Computed values

When the V_N-Y_Al complex in aluminium nitride (AlN) (charge -2, spin 1/2, about Cs symmetry, nucleus: Al with 3 N at 1.93 to 1.98 Å, 2.8 Å from the atom with the most spin) is calculated with DD-PBE0 on HSE06 geometries, the aluminum-27 nuclear quadrupole coupling eQV_zz/h is -10.3 MHz and the Voronoi atomic spin population ρ is 0.076 electrons.
When a Na_Al center in alpha-aluminum(III) oxide (charge -1, spin 1/2, about C1 symmetry, nucleus: Al with 6 O at 1.78 to 2.03 Å, 1.96 Å from the atom with the most spin) is calculated with DD-PBE0 on HSE06 geometries (remark: the sign means little, as η is near 1), the aluminum-27 nuclear quadrupole coupling eQV_zz/h is 4.51 MHz.